Calculated properties

According to r2SCAN, Ga5PAs4 [I-4m2] (-0.8% biaxial strain in the (001) plane) has a lowest optical phonon at the zone centre (negative if imaginary) of 64.63 cm⁻¹. At the r2SCAN level, ordered SrTa0.5Nb0.5F7 [Pm, no. 6] (+1.5% biaxial (001) strain at constant perpendicular cell length) shows a lowest optical phonon at the zone centre (negative if imaginary) of 52.16 cm⁻¹, a mean electronic relative permittivity of 2.397 and a long-wavelength refractive index (mean over directions) of 1.548. At the PBEsol level, H6IrLa [R-3m, no. 166] shows a lowest optical phonon at the zone centre (negative if imaginary) of 72.43 cm⁻¹, a mean electronic relative permittivity of 7.382, a long-wavelength refractive index (mean over directions) of 2.717 and a birefringence (extraordinary less ordinary index) of 0.002. According to r²SCAN+D3(BJ), 2H β-GaSe (external pressure of 1 GPa) (remark: doubtful: the differences between the cells may be largely numerical noise or rounding) has a lowest optical phonon at the zone centre (negative if imaginary) of 21.65 cm⁻¹. At the GFN1-xTB (tight binding) level, ordered GaP0.75Sb0.25 [Amm2, no. 38] shows a lowest optical phonon at the zone centre (negative if imaginary) of 35.85 cm⁻¹. At the PBEsol level, YTi2N3 [I4/mmm] (at 3 GPa) shows a lowest optical phonon at the zone centre (negative if imaginary) of 195.3 cm⁻¹. At the optB88-vdW level, CrB-type BNb [Cmcm, no. 63] shows a lowest optical phonon at the zone centre (negative if imaginary) of 213.1 cm⁻¹. According to MACE-MPA-0 (machine-learned potential), Zn3Al2S5Se [R3] has a lowest optical phonon at the zone centre (negative if imaginary) of 74.98 cm⁻¹.